When the gas-phase reaction SiH(CH3)3 → SiH(CH3)2 + CH3 is calculated with CCSD(T)//PBE0-D3(BJ) (remark: not checked against measurements), the molar enthalpy of reaction at 298 K is 379.6 kJ mol⁻¹.

We ran r2SCAN-D4/SMD//B3LYP-D4 with no outer waters on the aqueous equilibrium [Ti(OH)4(H2O)2] + C6H9N3O2 ⇌ [Ti(C6H8N3O2)(OH)3] + 3 H2O (ligand, in any protonation state: L-histidinate) (remark: not checked against measurements, and ωB97M-V/SMD's mean absolute error on binding constants is 8.1 log units) and found that its log_10 K (25 °C) is 11.2.

We ran HSE06 on r2SCAN geometries on an In atom (bonded to 5 O; 3.62 Å from the defect) at an O vacancy (charge 0; the missing O was bonded to 2 In, 1 Ga and 1 Zn; nearest metals Ga at 1.3 Å, In at 2.0 Å, In at 2.4 Å, Zn at 2.5 Å and In at 3.5 Å) in amorphous In-Ga-Zn oxide (In:Ga:Zn = 4:1:1) (remark: such values missed their lab check, which had only other elements; a learned potential made the glass) and found that its C_Q (e²qQ/h) of ¹¹⁵In is 218 MHz.

When an O atom (neighbours Ga at 1.87 Å (which has 3 O), Zn at 2.04 Å (4 O), In at 2.18 Å (5 O), In at 2.29 Å (6 O); 3.25 Å from the defect) at an O vacancy (charge 0; the missing O was bonded to 1 In and 2 Ga; nearest metals Ga at 1.7 Å, In at 2.0 Å, Ga at 2.1 Å, Ga at 3.0 Å and Zn at 3.3 Å) in non-crystalline InGaZnO4 formed by cooling at 270 kelvin per picosecond (1 eV broadening, energy scale calibrated to ZnO's measured peak) is calculated with r2SCAN with half a core hole (remark: not checked against measurements; a learned potential made the glass), the peak absorption cross section at the oxygen K edge (1st peak out of 3) is 0.64 Mb, the peak absorption cross section at the oxygen K edge (2nd peak out of 3) is 0.97 Mb and the maximum cross-section of the 3rd of 3 peaks in the O K-edge absorption spectrum is 1.06 Mb.

We ran transition-state theory on rev-vdW-DF2//r2SCAN+rVV10 on the reaction O-H* + MoCl5 → O-MoCl4* + HCl at a full inhibitor layer of acetic acid (bound by AcOH + OH* → C2H3O2* + H2O; 5.6 per nm²), less one molecule per cell, on Cu2O(100) slab with 5.6 bridge-bonded OH per nm² (native Cu oxide model) (1.43 nm² cell, gas at 10 Pa) (remark: not checked against measurements; an unconfirmed saddle; with estimated vibrations) and found that its Arrhenius activation energy referenced to the adsorbed state at 400 °C is 1.09 eV, its log10 of the first-order rate constant for reaction of the adsorbed species, in s⁻¹, at 400 °C is 5.1 and its log10 of the probability of reaction per gas-surface collision at 400 °C is -7.1.

We ran LAK on r2SCAN geometries on an O atom (bonded to 3 In at 2.00 to 2.10 Å) in amorphous In-Ga-Zn oxide (In:Ga:Zn = 2:2:1) (defect-free, quenched sample 1) (remark: such values missed their lab check; a learned potential made the glass) and found that its ¹⁷O quadrupole coupling constant (C_Q) is 4.14 MHz.

When solid Ti(C5H4SiMe3)(C7H7) (C5H4SiMe3 has SMILES C[Si](C)(C)c1cc[cH-]c1, C7H7 has SMILES C1=CC=C[CH-]C=C1) (molecular crystal, space group P21/c, 4 formula units per primitive cell, hypothetical packing copied from the Zr analogue) is calculated with PBE0-D4//rev-vdW-DF2 (remark: the same calculation in rev-vdW-DF2 missed its lab check on differences between like compounds), the magnitude of the static lattice energy (vibrations neglected) is 96.5 kJ mol⁻¹, the enthalpy of sublimation at 298 K is 91.0 kJ mol⁻¹ and the ΔE_disp (D4 part of the static sublimation energy) is 106.0 kJ mol⁻¹.

When CSL Σ3 asymmetric tilt grain boundary (552)/(112), common axis [1-10], in fcc aluminum is calculated with r2SCAN meta-GGA (remark: not checked against measurements), the separation work with plain, relaxed crystal surfaces as the final state is 1.92 J/m^2 and the bulk W_sep on the GB planes is 2.16 J/m^2.

When IrTe2 (C2) (r2SCAN structure, axes b < a < c) is calculated with GGA-PBEsol (remark: without dispersion, so weakly bound layers or chains may lie too far apart), the mean Fermi velocity vF is 5.53 ×10⁵ m/s.

When N on O's site in amorphous In-Ga oxide (In:Ga = 3:1) (mean over sites) is calculated with HISS (remark: a learned potential made the glass; not checked against measurements, and a related check on crystals missed), the V_O filling energy per ½N2 (charge +2 vacant, -1 occupied, εF at the CBM, negative if energy is released) is -0.04 eV.

When the reaction HfCl4* → HfCl3* + Cl* on Hf/N-terminated HfN(100) is calculated with rev-vdW-DF2 (remark: this method puts whole depositions too far uphill; the program warned about an electronic state), the reaction energy at infinite separation of the adsorbed species is 0.82 eV.

We ran r2SCAN with half a core hole on an O atom (neighbours Zn at 1.90 Å (which has 4 O), Ga at 1.97 Å (5 O), In at 2.05 Å (6 O)) in amorphous multicomponent oxide with In, Ga and Zn cations in a mole ratio of 2:1:1 (defect-free, quenched sample 3, 1 eV broadening, energy scale calibrated to ZnO's measured peak) (remark: not checked against measurements; a learned potential made the glass) and found that its peak absorption cross section at the oxygen K edge (1st peak out of 4) is 0.97 Mb, its peak absorption cross section at the oxygen K edge (2nd peak out of 4) is 0.73 Mb, its maximum cross-section of the 3rd of 4 peaks in the O K-edge absorption spectrum is 0.79 Mb and its O K-edge absorption cross section at the 4th of 4 peaks is 0.51 Mb.

When the molybdenum–silver neutral-atom pair in isolation (lowest electronic state found, head-on collision, by centre-of-mass energy) is calculated with scalar-relativistic ωB97M-V (remark: not checked against measurements), the distance of closest approach at 1 eV is 2.083 Å, the distance of closest approach at 3 eV is 1.945 Å, the distance of closest approach at 10 eV is 1.709 Å, the distance of closest approach at 30 eV is 1.448 Å, the distance of closest approach at 100 eV is 1.159 Å and the distance of closest approach at 300 eV is 0.922 Å.

When an isolated pair of neutral B and Cd atoms (lowest electronic state found, relative to the separate atoms) is calculated with scalar-relativistic CCSD(T) (remark: not checked against measurements), the energy relative to the separated atoms at R = 1.5 Å is 5.487 eV, the energy relative to the separated atoms at R = 1.6 Å is 3.505 eV, the energy relative to the separated atoms at R = 1.8 Å is 1.219 eV, the energy relative to the separated atoms at R = 2 Å is 0.329 eV and the energy relative to the separated atoms at R = 2.2 Å is -0.057 eV.

When (cyclopentadienyl)tris(dimethylamido)hafnium adsorbed on a full inhibitor layer of 3-hexyne (bound by hexyne → C6H9* + ½ H2; 3.4 per nm²), less one molecule per cell, on bare W(110) (1.48 nm² cell) is calculated with optB88-vdW//r2SCAN+rVV10 (remark: not checked against measurements), the E_ads of the molecule (negative = bound) is -1.12 eV.

When the gas-phase dissociation IrCp(OH2)⁻ (in loosely held pieces) → IrCp⁻ + H2O is calculated with ωB97M-V//ωB97X-D3(BJ) (remark: not checked against measurements), the dissociation energy at 0 K is 0.46 eV.